Simulation summary

When rhombohedral ZnSn2VO6 (zinc tin vanadium oxide) [R3] is calculated with r²SCAN+U, the bulk elastic modulus is 170 GPa.
When tetragonal LiZn2CoMn2O8 [P43212] is calculated with r²SCAN+U, the computed band-gap energy is 2.26 eV.
When ZnMo4O8 [C2] is calculated with r²SCAN+U, the volume per atom is 13.0 Å^3/atom.
When tetragonal La2Ge2VN5 [P-421m] is calculated with r²SCAN, the E_form is -0.98 eV atom⁻¹.
When tetragonal intermetallic ScCo2Pt [P4mm] is calculated with r²SCAN (remark: the magnetic order is undecided), the largest atom-resolved magnetic moment is 1.97 μB, the net magnetization is 0.70 T, the absolute value of the spin polarization at EF is 39 % and the lowest energy among non-FM spin configurations, referenced to FM is 0.0 meV per magnetic atom.
When monoclinic Sn2SbO6 [C2/c] is calculated with r²SCAN+rVV10, the calculated density is 6.80 g/cm³, the formation energy ΔEcp relative to the most competing phases is 86 meV atom⁻¹, the cohesive energy Ec is 4.72 eV atom⁻¹ and the N(EF) is 0.05 per eV per atom.
When orthorhombic Mn8Si (manganese silicide) [Cmcm] is calculated with r²SCAN, the E_form is -0.09 eV atom⁻¹.
When D019 Co3Pt [P63/mmc] (u: 6.6, j: 0.84, double counting: fixed, bands: pbesol, kelvin: 573) is calculated with PBEsol+DMFT at 573 K with U = 6.6 eV, J = 0.84 eV and a fixed double counting, paramagnetic, the computed paramagnetic-phase band gap from dynamical mean-field theory is 0.0 eV, the effective mass enhancement from dynamical mean-field theory is 2.20, the linear specific-heat coefficient γ (DMFT, per f.u.) is 71.1 mJ/(mol K²), the largest persistent on-site moment along one axis in the paramagnetic DMFT solution is 0.90 μB and the maximum root-mean-square z component of the instantaneous local moment in DMFT is 1.66 μB.
When monoclinic Mg2VO4 (magnesium vanadium oxide) [Cm] (compare: mixture) is calculated with RPBE, the volume V from the Hammer–Hansen–Nørskov functional (RPBE) is 11.54 Å^3/atom, the RPBE enthalpy of formation ΔHf at 0 K is -2.307 eV atom⁻¹ and the maximum local magnetic moment (RPBE) is 0.84 μB.
When monoclinic CaNb3O8 (calcium niobium oxide) [Cm] is calculated with r²SCAN, the E_form is -2.96 eV atom⁻¹.
When orthorhombic FeAsTe [Pbca] is calculated with r²SCAN, the volume per atom is 17.8 Å^3/atom.
When orthorhombic intermetallic WMo [Cmmm] is calculated with r²SCAN+DMFT at 600 K with a fixed double counting, paramagnetic, the computed paramagnetic-phase band gap from dynamical mean-field theory is 0.0 eV, the effective mass enhancement from dynamical mean-field theory is 1.05, the linear specific-heat coefficient γ (DMFT, per f.u.) is 2.3 mJ/(mol K²), the equal-time local moment from DMFT is 1.71 μB and the long-time μ_loc (DMFT) is 0.02 μB.
We ran r²SCAN on rhombohedral Al3NbO6 (aluminum niobium oxide) [R-3m] and found that its E_form is -2.81 eV atom⁻¹.
We ran r²SCAN on hexagonal intermetallic CaFeIn [P-62m] and found that its E_form is 0.08 eV atom⁻¹.
When cubic Cd3IrO6 (cadmium iridium oxide) [Ia-3] is calculated with r²SCAN, the bulk elastic modulus is 141 GPa.
We ran HSE06, with r²SCAN's spin-orbit correction on tetragonal NaInTe2 (sodium indium telluride) [I-42d] (light: 520, lifetime: 1, gap: HSE06, bands: semilocal) and found that its computed bandgap of the PV cell absorber is 1.95 eV.
We ran r²SCAN+rVV10 on triclinic Ti4Te5 (titanium telluride) [P-1] (spin-restricted) and found that its E_form is -0.81 eV atom⁻¹.
We ran r²SCAN+U on monoclinic BiMnTeO6 [P21/c] and found that its calculated density is 6.88 g/cm³ and its formation energy ΔEcp relative to the most competing phases is -20 meV atom⁻¹.
When VOF [Fdd2] is calculated with r²SCAN+U, the computed Eg^dir is 2.22 eV.
We ran r²SCAN on Nb3N2 [R-3c] and found that its shear elastic modulus is 130 GPa and its Young's modulus (Y) is 338 GPa.
When orthorhombic Cu5ScO4 (copper scandium oxide) [Pbcn] is calculated with r²SCAN, the E_form is -1.30 eV atom⁻¹.
We ran r²SCAN+rVV10 on the (31-1) surface of monoclinic InSn3Sb (indium tin antimonide) [C2/m] (remark: perhaps lowered by a distortion) and found that its specific surface energy is 0.67 J m⁻².
When La3MnN5 [I4/mcm] (double counting: fixed, bands: r2scan, kelvin: 600) is calculated with r²SCAN+DMFT at 600 K with a fixed double counting, the relative DMFT spectral weight of the magnetic ions at the poorer gap edge (taken as 0 for no gap or a gap set by a wide band) is 0.00 %.
We ran r²SCAN+DMFT at 600 K with a fixed double counting on orthorhombic intermetallic W5Mo [Cmmm] and found that its relative DMFT spectral weight of the magnetic ions at the poorer gap edge (taken as 0 for no gap or a gap set by a wide band) is 0.00 %.
When orthorhombic intermetallic CrRu6Ga5 [Immm] is calculated with r²SCAN, the computed band-gap energy is 0.00 eV.
We ran r²SCAN+rVV10 on monoclinic NbRuSe4 (niobium ruthenium selenide) [C2/m] and found that its total magnetic moment per atom is 0.00 μB/atom.
When monoclinic GeS2 [Cc] is calculated with r²SCAN+rVV10, the total magnetic moment per atom is 0.00 μB/atom.
When rhombohedral La2CuAlO6 (lanthanum copper aluminum oxide) [R32] is calculated with r²SCAN+U, the volume per atom is 11.2 Å^3/atom.
We ran r²SCAN+rVV10 on monoclinic CoMn2S3 (cobalt manganese sulfide) [Cc] and found that its computed Eg^dir is 1.12 eV.
When orthorhombic LaNdMn4GeSi3 [Amm2] is calculated with r²SCAN, the calculated density is 5.95 g/cm³, the formation energy ΔEcp relative to the most competing phases is 6 meV atom⁻¹ and the N(EF) is 0.58 per eV per atom.
When orthorhombic Ag2W2O7 (silver tungsten oxide) [Cmc21] is calculated with HSE, the E_form is -1.54 eV atom⁻¹.
We ran r²SCAN on orthorhombic Mn2Au3Si (manganese gold silicide) [Cmcm] and found that its calculated density is 11.61 g/cm³, its formation energy ΔEcp relative to the most competing phases is 83 meV atom⁻¹, its cohesive energy Ec is 3.77 eV atom⁻¹ and its N(EF) is 0.31 per eV per atom.